| compound | method | d_min (film–substrate) [Å] | interface dipole Δ [eV] |
|---|---|---|---|
| P63/mmc PtSn(10-11) on P42/mnm TiO2(100) | r2SCAN+rVV10 | 2.06 | -0.606 |
| cubic ZrN(100) on top of rhombohedral IrF3(01-12) | r2SCAN+rVV10 | 2.20 | -5.22 |